First-principles data

Crystal  Space group  System  Method  Remark  Result
Ag5MgSr  I-4m2  (001) in-plane biaxial strain of +1%, no out-of-plane cell relaxation  r2SCAN+SOC  -  near-Fermi-level density of states (DOS, window half-width ≈ 0.2 eV) 0.366 states/eV per atom
Al3Ge2In3Ni  P-62m  -  DFT-LDA  -  near-Fermi-level density of states (DOS, window half-width ≈ 0.2 eV) 0.318 states/eV per atom
Ca3Pt4Y  I4/mmm  uniaxially strained by +0.75% along [001]  HSE06 hybrid DFT  -  near-Fermi-level density of states (DOS, window half-width ≈ 0.2 eV) 0.268 states/eV per atom; strain energy per atom 0.268 meV atom⁻¹; uniaxial normal stress (compression negative) 0.579 GPa
Al5Cu2Ni2Rh  P4mm  (001) biaxial strain, ε = +1%  DFT-LDA  -  near-Fermi-level density of states (DOS, window half-width ≈ 0.2 eV) 0.364 states/eV per atom
AgAlF6  R-3  uniaxially strained by -3% along [0001]  r2SCAN+D3(BJ)  doubtful: the average over energy may be far from the value at the Fermi level itself, and can even change the other way  near-Fermi-level density of states (DOS, window half-width ≈ 0.2 eV) 1.334 states/eV per atom
Hf3S3Se2Te  P3m1  -  rev-vdW-DF2  -  near-Fermi-level density of states (DOS, window half-width ≈ 0.2 eV) 0.195 states/eV per atom
TeZn  P6_3/mmc  -  HSE06 hybrid DFT  -  near-Fermi-level density of states (DOS, window half-width ≈ 0.2 eV) 0.200 states/eV per atom; Fermi velocity averaged over the Fermi surface 5.304 10⁵ m/s
Np  P4/nmm  (001) biaxial strain, ε = +1.2%  PBEsol+SOC  -  near-Fermi-level density of states (DOS, window half-width ≈ 0.2 eV) 2.634 states/eV per atom; Fermi velocity averaged over the Fermi surface 1.558 10⁵ m/s
Au6CoMnNi  Cm  -  r2SCAN+rVV10  -  near-Fermi-level density of states (DOS, window half-width ≈ 0.2 eV) 0.477 states/eV per atom; spin polarization P close to the Fermi level -36.82 %; maximum local spin moment 4.278 μ_B
TiNbInC  P-3m1  on the lattice of HfNbInC  r2SCAN+SOC  -  near-Fermi-level density of states (DOS, window half-width ≈ 0.2 eV) 0.350 states/eV per atom
Co3NiPd2Pt2  I-4m2  fixed Fe2Co3Pt2Ni cell  GGA-PBEsol  -  near-Fermi-level density of states (DOS, window half-width ≈ 0.2 eV) 1.062 states/eV per atom; spin polarization P close to the Fermi level -57.30 %; maximum local spin moment 1.817 μ_B
YFe2Sn2  I4/mmm  on the lattice of YPd2Sn2  SCAN  -  near-Fermi-level density of states (DOS, window half-width ≈ 0.2 eV) 0.718 states/eV per atom; spin polarization P close to the Fermi level -55.69 %; maximum local spin moment 2.907 μ_B
CuGa4Ir3La2  P-4m2  (110) biaxial strain, ε = +1%  optPBE-vdW  -  near-Fermi-level density of states (DOS, window half-width ≈ 0.2 eV) 0.712 states/eV per atom
O4PdPtRb2  Amm2  (100) biaxial strain, ε = +1.2%  DFT-LDA  -  near-Fermi-level density of states (DOS, window half-width ≈ 0.2 eV) 0.738 states/eV per atom; strain energy per atom 1.209 meV atom⁻¹; mean biaxial stress (tension positive) 0.853 GPa
Al2Cu2Pd2TiZr  P-4m2  uniaxially strained by +2.25% along [001]  r2SCAN-L  -  near-Fermi-level density of states (DOS, window half-width ≈ 0.2 eV) 0.463 states/eV per atom; strain energy per atom 1.694 meV atom⁻¹; uniaxial normal stress (compression negative) 1.265 GPa
PdY  Cmcm  -  r2SCAN meta-GGA  -  near-Fermi-level density of states (DOS, window half-width ≈ 0.2 eV) 0.652 states/eV per atom; Fermi velocity averaged over the Fermi surface 4.956 10⁵ m/s; Voigt–Reuss–Hill shear modulus 28.10 GPa; Young's modulus (Voigt–Reuss–Hill average) 76.27 GPa; polycrystalline Poisson's ratio ν (Hill average) 0.357; longitudinal wave velocity of the polycrystalline aggregate 4.167 km s⁻¹
As2AuBa2Cu  P-6m2  -  r2SCAN meta-GGA  -  near-Fermi-level density of states (DOS, window half-width ≈ 0.2 eV) 0.077 states/eV per atom
CaNiO2  P4/mmm  under 8 GPa  r2SCAN meta-GGA  doubtful: the average over energy may be far from the value at the Fermi level itself, and can even change the other way  near-Fermi-level density of states (DOS, window half-width ≈ 0.2 eV) 0.433 states/eV per atom
AuRuTi4  P4/mmm  uniaxially strained by +1.2% along [001]  r2SCAN meta-GGA  -  near-Fermi-level density of states (DOS, window half-width ≈ 0.2 eV) 0.535 states/eV per atom; uniaxial normal stress (compression negative) 1.500 GPa
CaCd  Fd-3m  -  rVV10  -  near-Fermi-level density of states (DOS, window half-width ≈ 0.2 eV) 0.202 states/eV per atom; Fermi velocity averaged over the Fermi surface 5.055 10⁵ m/s
Al2La4O  I4/mmm  strained +1.2% in shear between [110] and [001]  HSE06 hybrid DFT  -  near-Fermi-level density of states (DOS, window half-width ≈ 0.2 eV) 0.512 states/eV per atom; strain energy per atom 0.239 meV atom⁻¹; shearing stress 0.208 GPa
C3Cr2Ta4  P3m1  -  TASK  doubtful: the average over energy may be far from the value at the Fermi level itself, and can even change the other way  near-Fermi-level density of states (DOS, window half-width ≈ 0.2 eV) 0.366 states/eV per atom
MnFeRhGe  F-43m  -1.6% biaxial strain in the (111) plane  r2SCAN meta-GGA  -  near-Fermi-level density of states (DOS, window half-width ≈ 0.2 eV) 0.615 states/eV per atom; Fermi velocity averaged over the Fermi surface 2.095 10⁵ m/s; spin polarization P close to the Fermi level 69.35 %; maximum local spin moment 3.323 μ_B; orbital moment of the most magnetic element 0.026 μ_B; strain energy per atom 8.029 meV atom⁻¹
S2Se2SnTi  Cm  uniaxially strained by -2.4% along [010], zero transverse strain  HSE06+D3(BJ)  -  near-Fermi-level density of states (DOS, window half-width ≈ 0.2 eV) 0.124 states/eV per atom; strain energy per atom 5.346 meV atom⁻¹; uniaxial normal stress (compression negative) -3.245 GPa
Pd3Y2Zn  P4/mmm  (001) biaxial strain, ε = -1%  DFT-LDA  doubtful: the k-mesh, or the interpolation on it, may be too coarse  near-Fermi-level density of states (DOS, window half-width ≈ 0.2 eV) 0.494 states/eV per atom; strain energy per atom 2.008 meV atom⁻¹; mean biaxial stress (tension positive) -1.322 GPa
Au5CaPb2  Immm  -  rev-vdW-DF2  -  near-Fermi-level density of states (DOS, window half-width ≈ 0.2 eV) 0.324 states/eV per atom
FeCoNi6  P4/mmm  -  HSE06 hybrid DFT  -  near-Fermi-level density of states (DOS, window half-width ≈ 0.2 eV) 0.198 states/eV per atom; spin polarization P close to the Fermi level 1.50 %; maximum local spin moment 3.493 μ_B
Cd3MgS3Se  Pmmm  (100) biaxial strain, ε = -0.75%  GGA-PBEsol  -  near-Fermi-level density of states (DOS, window half-width ≈ 0.2 eV) 0.117 states/eV per atom; strain energy per atom 1.144 meV atom⁻¹; mean biaxial stress (tension positive) -1.065 GPa
B2Mn4TaTi  Amm2  uniaxially strained by +0.8% along [100]  GGA-PBEsol  -  near-Fermi-level density of states (DOS, window half-width ≈ 0.2 eV) 0.878 states/eV per atom; spin polarization P close to the Fermi level -11.91 %; maximum local spin moment 0.290 μ_B; strain energy per atom 0.814 meV atom⁻¹; uniaxial normal stress (compression negative) 3.304 GPa
Ta3Ti2W3  Immm  uniaxially strained by +0.8% along [001]  r2SCAN meta-GGA  -  near-Fermi-level density of states (DOS, window half-width ≈ 0.2 eV) 0.978 states/eV per atom; strain energy per atom 0.645 meV atom⁻¹; uniaxial normal stress (compression negative) 1.532 GPa
Al3Au2  P-3m1  -  GGA-PBEsol  -  near-Fermi-level density of states (DOS, window half-width ≈ 0.2 eV) 0.285 states/eV per atom
BaCuP2Sr  Cmc2_1  (001) biaxial strain, ε = +1%  HSE06 hybrid DFT  -  near-Fermi-level density of states (DOS, window half-width ≈ 0.2 eV) 0.392 states/eV per atom